DFT-r2SCAN run on BeSnP2 (space group I-42d) finished: electron-phonon contribution to the band gap temperature coefficient at 300 K (fixed lattice) = -0.28 meV/K, electron-phonon zero-point renormalization of the band gap (fixed lattice) = -78 meV, explicit electron-phonon contribution to the Eg shift at 300 K (zero-point plus thermal) = -129 meV